{"compound": "Si2CSn", "space_group": "Cm", "method": "LAK", "remark": "doubtful: it includes the strain energy of another functional's geometry", "ΔEf [eV/atom]": 0.45}
{"compound": "CdIn2O4", "space_group": "I41/amd", "system": "Al substituting for Cd, 1 in 4", "method": "optB88-vdW", "remark": "doubtful: it includes the strain energy of another functional's geometry", "ΔE_sub [eV]": -3.24}
{"compound": "γ-MoC", "space_group": "P-6m2", "system": "neutral C vacancy, 36-atom cell", "method": "r²SCAN", "electronic DOS in a window of about ±0.4 eV centered on the Fermi energy [states/eV per atom]": 0.241}
{"compound": "CdAl2S2O2", "space_group": "Imma", "method": "r²SCAN", "hole effective mass (harmonic mean over directions) [mₑ]": 0.569}
{"compound": "ordered Mg0.8Zn0.2O", "space_group": "Immm", "method": "r²SCAN", "mean atomic volume [Å3/atom]": 9.4}
{"compound": "CsCl-type AlRu", "method": "PET-MAD-S 1.6 (machine-learned potential)", "longitudinal wave velocity of the polycrystalline aggregate [km s⁻¹]": 6.546, "isotropic aggregate VS [km s⁻¹]": 3.666, "θD^el [K]": 513.5}
{"compound": "ZnCdTe2", "space_group": "I-42d", "method": "MACE-MPA-0 (machine-learned potential)", "ΔEf [eV/atom]": -0.49}
{"compound": "MgZnSe2", "space_group": "P-4m2", "method": "rev-vdW-DF2", "mean atomic volume [Å3/atom]": 25.3}
{"compound": "MnPdNiAl", "space_group": "P4mm", "method": "GGA-PBE", "net spin moment [μ_B/atom]": 1.06}
{"compound": "SrSnP (100) surface", "space_group": "P4/nmm", "system": "8.6 Å slab", "method": "MACE-MPA-0 (machine-learned potential)", "surface energy γ [J m-2]": 0.64}
{"compound": "YFeNiSi2", "space_group": "I-4m2", "method": "GGA-PBEsol", "remark": "without LO-TO splitting", "highest phonon wavenumber at q = 0 (without LO–TO splitting) [1/cm]": 416}
{"compound": "TaSiC2", "space_group": "P3m1", "method": "PET-MAD-S 1.6 (machine-learned potential)", "bulk elastic modulus [GPa]": 207}
{"compound": "ordered Si0.5Ge0.375Sn0.125", "space_group": "P3m1", "system": "bismuth incorporated on the tin sublattice, site fraction 1/4", "method": "r²SCAN", "electronic DOS in a window of about ±0.4 eV centered on the Fermi energy [states/eV per atom]": 0.143}
{"compound": "CdI2-type MgI2", "space_group": "P-3m1", "system": "Br substituting for I, 1 in 18", "method": "r²SCAN+D3(BJ)", "unit cell dimension a [Å]": 4.132, "cell length c [Å]": 6.888, "average nearest-neighbor distance at the 3-coordinate dopant site [Å]": 2.720, "change in average atomic volume [%]": -1.008}
{"compound": "In4Sb3As", "space_group": "P-43m", "method": "r²SCAN", "mean atomic volume [Å3/atom]": 33.5}
{"compound": "Ge3SSeTe", "space_group": "P3m1", "system": "(11-20) surface, 4.0 Å film", "method": "HSE", "remark": "doubtful: the cells may differ in a second way, such as a distortion that only some of them made, so their differences needn't come from the stated change", "computed band gap Eg [eV]": 1.58}